First-principles data

[hybrid DFT (HSE06)] tetragonal Cs7Sn2I8Br3 (P4/mmm): calculated minimum direct energy gap = 1.12 eV
[hybrid DFT (HSE06)] monoclinic Cs2FeH5 (C2/m): calculated minimum direct energy gap = 2.57 eV